First-principles data

A two-dimensional crystal of In3GaTe2Se2 (#8) (1 monolayer) was studied in PBE+D3(BJ), where its cleaving energy equals 0.30 J/m2.

Within PBE+D3(BJ), a two-dimensional crystal of In2SeS (#186) (1 monolayer) is found to have a cleaving energy of 0.30 J/m2.

Within SevenNet-l3i5+D3(BJ) (machine-learned potential), a two-dimensional crystal of GaS (#166) (3-layer slab) is found to have a cleaving energy of 0.31 J/m2.

A sheet of ZrS2 (P-3m1) (3 layers) was studied in PBE+D3(BJ), where its cleaving energy equals 0.43 J/m2.